At the HSE06 level, the gallium-carbon pair (Ga(Si)–C(O)) in low quartz (O2Si) (charge -1, spin 1, about C1 symmetry, nucleus: O with 2 Si at 1.61 to 1.62 Å, 2.81 Å from the atom with the most spin) shows a ¹⁷O Fermi contact term of -9.55 MHz, a ¹⁷O dipolar hyperfine coupling T (A∥ = a_iso + 2T) of -2.51 MHz, an electric quadrupole interaction constant eQV_zz/h of O-17 of -5.26 MHz, a η_EFG of 0.26, a site spin magnetisation (Voronoi-cell integration) of 0.035 electrons and a Ns↑ − Ns↓ in the atom's PAW sphere of 0.002 electrons.
At the DD-PBE0 on HSE06 geometries level, an oxygen–hafnium divacancy (v(O)–v(Hf)) in ferroelectric orthorhombic HfO2 (charge -3, spin 1/2, on the O site with 3 Hf at a mean 2.10 Å, about C1 symmetry, nucleus: O with 2 Hf at 1.93 to 1.99 Å, 3.16 Å from the atom with the most spin) (remark: the electron may be partly the host's own) shows a ¹⁷O Fermi contact term of -10.3 MHz, a ¹⁷O dipolar hyperfine coupling T (A∥ = a_iso + 2T) of -1.46 MHz, an electric quadrupole interaction constant eQV_zz/h of O-17 of -0.94 MHz and a site spin magnetisation (Voronoi-cell integration) of 0.037 electrons.